Simulation summary

Compound & System & Functional & Remark & F binding energy relative to interstitial F 5.5 Å into a-Al2O3, positive if bound, EF at the VBM of a-HfO2 [eV] & Eb (positive if bound) vs. interstitial F 5.5 Å into amorphous Al2O3, EF at mid-gap of amorphous HfO2 [eV] \\
\hline
an O vacancy with added F near the interface of amorphous HfO2 on amorphous Al2O3 & 0.9 Å into the amorphous Al2O3 from interface 1 & HSE06 & one site in one model; a lower structure may be missing; not checked against measurements & 2.81 & 2.81 \\